DFT results

We ran GGA-PBEsol on rocksalt-structured AlN with 12.5% of its cation sites taken by Mg and 12.5% by Hf (fully relaxed Al36Mg6Hf6N48 supercell, one special quasi-random structure) (remark: the same calculation in r2SCAN+rVV10 missed its lab check) and found that its energy relative to the wurtzite phase is 77.6 meV per formula unit.